DFT results

At the r²SCAN ΔSCF on r²SCAN+rVV10 geometries level, a surface O atom (bonded to 3 Hf, and to W of the adsorbate; 1.3 Å below the adsorbate-free surface's top heavy atom) beside the adsorbed product of the step O-H* + W(NtBu)2(NMe2)2 → O-W(NtBu)2(NMe2)* + HNMe2 on HfO₂(1̄11) (monoclinic, hydroxylated, 2.3 terminal OH nm⁻² + 2.3 bridging OH nm⁻²) (areal coverage of 0.76 per square nanometer) (remark: its lab check passed, but had no case like this; the product may have lower forms) shows an O 1s binding energy (referenced to the vacuum level of the adsorbate-free surface, calibrated to one measured line) of 535.12 eV, an O 1s chemical shift referenced to the substrate's own O 1s line of -0.08 eV, an O 1s XPS shift due to initial-state effects, measured from the substrate's own peak of -0.03 eV and a final-state contribution to the O 1s core-level shift relative to the substrate peak of -0.05 eV.